| formula | case | method | result |
|---|---|---|---|
| OH-terminated α-cristobalite SiO2(101) with 4.9 OH nm⁻² as single silanols | reaction O-Si(NMe2)3* + NH3 → O-Si(NH2)(NMe2)2* + HNMe2 (co-reactant's ligand exchange; following O-H* + Si(NMe2)4 → O-Si(NMe2)3* + HNMe2; the grafted Si is bonded to one O of the surface), slab area 1.63 nm² per cell | r2SCAN+rVV10 | Si-N distance at the transition state (a bond that the reaction forms) 2.11 Å; H-O distance at the transition state (a bond that the reaction forms) 2.08 Å; H-N distance at the transition state (a bond that the reaction forms) 1.07 Å; N-H distance at the transition state (a bond that the reaction breaks) 1.02 Å; O-H distance at the transition state (a bond that the reaction breaks) 1.62 Å; Si-N distance at the transition state (a bond that the reaction breaks) 1.95 Å |
| bare Cu(111) | reaction SiH3(NiPr2) → SiH3* + NiPr2* (dissociative adsorption), 0.88 nm² cell | r2SCAN+rVV10 | Si-N distance at the transition state (a bond that the reaction breaks) 2.82 Å; lower bound on the transition state's imaginary frequency 161 cm-1 |